First-principles data

With r2SCAN+SOC, we obtain for a Cu_Nb center in A15 triniobium tin [Pm3̄n, #223] (on 1 of 24 sublattice sites) a substitution energy of 0.67 eV.
Calculations on orthorhombic MgZn₇SeTe₇ [Pmm2, #25] with PET-OMat-S (machine-learned potential) yield a V/N of 29.3 Å³ per atom.
Calculations on the (110) surface of orthorhombic InCu₃O₂ [Cmce, #64] (d_slab = 9.2 Å) with HSEsol (remark: doubtful: it includes the strain energy of another functional's geometry) yield a γ_surf of 0.58 J/m2.
With LAK, we obtain for Cr substituting for Ni (4-fold site) in Ni3S4 [I41/amd] (1 in 12) a density of states N(E) averaged over approximately E_F ± 0.4 eV of 0.554 states/eV per atom.